parallel bilayer of WSi2N4 sliding from AbBcBbA BcCaCcB to AbBcBbA CaAbAaC stacking, biaxial strain of -2%, stacking sequence read from the bottom up, capital letters denote anions; r2SCAN+rVV10 (remark: this method missed its lab check); width of a shear domain wall (Frenkel-Kontorova model): 7.91 nm
Mg-doped SiGe (F-43m, 3.7×10²⁰ cm⁻³, 1.56% of Si sites substituted), ordered alloy host, periodically repeated neutral impurities of -43m point symmetry, r2SCAN lattice of the dopant-free host; r²SCAN (remark: not checked against measurements); mean nearest-neighbor distance of Mg: 2.532 Å; displacement of Mg from the lattice site: 0.00 Å; magnetic moment per dopant: 0.16 μB; mean nearest-neighbor distance of the replaced atom in the undoped host: 2.402 Å
Ni at the Σ5 (210)[001] symmetric tilt grain boundary in bcc Mo, one solute atom per 0.89 nm²; RPBE (remark: only its sign in r2SCAN was checked against measurements); Rice-Wang change in the work of separation per solute atom (negative if embrittling) (solute at its most stable site on either fracture surface): -0.19 eV
clean GaAs(110), reaction Zn(CH3)2(g) → ZnCH3* + CH3* (dissociative adsorption; ZnCH3 goes to the As atom and CH3 to the Ga atom) at two top atoms that face each other across a trough (bare Ga and bare As), 1.35 nm² cell; r2SCAN+rVV10; Bader charge of the reacting Ga atom at the transition state: 0.82 e; Bader charge of the reacting As atom at the transition state: -0.77 e; Bader charge of the reacting Zn atom at the transition state: 0.82 e; Bader charge of the reacting C atom at the transition state: -0.56 e
2H-MoS2 [P63/mmc], P on S's site next to a vacancy of Mo, 2H polytype, at the measured lattice, charge -3, atom: Mo with 5 S at 2.36 to 2.42 Å and 1 P at 2.47 Å, 2.5 Å from the defect; HSE06 ΔSCF on r2SCAN geometries (remark: such values missed their lab check, which had only other elements; an unsure alignment); core-level Mo 3d binding-energy shift (relative to the perfect crystal): -1.99 eV
β-Si3N4 [P63/m], Hf on Si's site next to a vacancy of N, on the N site with 3 Si neighbours at a mean 1.73 Å, net spin 1 μB at charge 0 and 0 μB at charge -1; r2SCAN + one-dimensional multiphonon theory with HSE06 coupling (remark: other routes probably dominate; such values missed their lab check badly, and real capture can be far faster); direct multiphonon capture cross-section at 300 K (electron capture at charge 0): 7e-22 cm²; direct multiphonon capture cross-section at 300 K (hole capture at charge -1): 1.2e-20 cm²
In-Ga-Zn oxide (amorphous, 2:1:2 metal atomic ratio), O atom (bonded to 2 In and 1 Ga; 2.80 Å from the defect) at an O vacancy holding one H (charge +1; as H on metal; the missing O was bonded to 1 In, 1 Ga and 1 Zn; nearest metals Ga at 1.9 Å, Zn at 2.2 Å, Zn at 2.7 Å, In at 3.0 Å and Ga at 3.7 Å); r²SCAN (remark: such values missed their lab check; a learned potential made the glass); quadrupole coupling C_Q of ¹⁷O: 5.66 MHz; field-gradient asymmetry η: 0.46
the gas-phase abstraction SiH2I2 + GeH3 → SiH2I + GeH3I; ωB97M-V//ωB97X-D3(BJ); Eckart tunneling factor at the highest transition state (100 °C): 1; Eckart tunneling factor at the highest transition state (200 °C): 1; Eckart tunneling factor at the highest transition state (300 °C): 1; Eckart tunneling factor at the highest transition state (400 °C): 1
Cu(CH3C(O)CHC(CH2)O) adsorbed on Al/Cu-terminated η2-CuAl(001) (axes b < c < a); rev-vdW-DF2 (remark: this method missed its lab check); formation energy (against Cu(s), CH4(g), H2O(g) and H2(g)): 3.37 eV
the reaction AlI3* → AlI2* + I* on Al/Ni-terminated NiAl(110) precovered with 3.0 (EtCp) per nm², 1.64 nm² cell; optB88-vdW//rev-vdW-DF2 (remark: the same calculation in rev-vdW-DF2 missed its lab check on clean surfaces' barriers; an adsorbed state may be short-lived; it may split as it lands; the saddle has no imaginary mode on a rigid slab); activation barrier from the adsorbed reactant: 1.37 eV
amorphous Al2O3 with 7.2 OH per nm², O atom (bonded to C and Ti, and to Al of the surface; O-C 1.45 Å, O-Ti 1.95 Å, O-surface Al 1.84 Å) of intact adsorbed Ti(OiPr)4, coverage 0.45 per nm²; r2SCAN+rVV10 (remark: one small patch, and a learned potential made the glass; the surface is metastable, as it has a lower form; a bond of the surface opens); height above the adsorbate-free surface's top heavy atom: 0.1 Å
the aqueous cleavage of the Si-Si bond of Si(OH)3-Si(OH)3 (a cluster model of silicon) by F⁻, 3 further explicit waters, etchant at 1 mol/L, associative path; ωB97M-V/C-PCM//B3LYP-D4 (remark: this method missed its lab check; in ωB97M-V/SMD it lies below a neighboring minimum, so is no barrier from that side); Gibbs energy of the third transition state relative to the separated reactants (H transfer, 25 °C): 22.5 kJ/mol